formula  symmetry  system  functional  result
Zr3Ni4Sb2As2  Fmm2  neutral arsenic-on-nickel antisite defect (AsNi), 33 atoms per supercell  r²SCAN  mean outward displacement of first-shell atoms from the defect site -0.007 Å; max. displacement of host atoms 0.339 Å
ScIn3S6  P21/m  (010) slab, t_film = 5.7 Å  HISS  IP 7.31 eV